Calculations on CaCdOS [P63mc, #186] (+1.5% uniaxial strain along [0001]) with LDA yield a calculated Eg^dir of 1.642 eV.
Calculations on silver aluminum selenide [Ama2, #40] (on the lattice of AgGaSe2) with HSE06 yield a calculated Eg^dir of 0.535 eV. In experiments on unstrained AgAlSe2 (chalcopyrite, I-42d), the band gap is 2.55 eV.
Calculations on SbAs5S3Se6 [Cm, #8] (+3% uniaxial strain along [100]) with r2SCAN+D3(BJ) yield a calculated Eg^dir of 0.769 eV.
With GW (G0W0@r2SCAN), we obtain for Ag7Zr6F31 [R-3, #148] (-0.5% uniaxial strain along [11-20]) a calculated Eg^dir of 5.839 eV.